Ag4CuAuV2Te8 (space group I-4m2) was studied in rSCAN (remark: doubtful: it includes the strain energy of another functional's geometry), where its energy of mixing from Ag2CuVTe4 and Ag2AuVTe4 in the P-42m structure equals 1.557 meV/atom.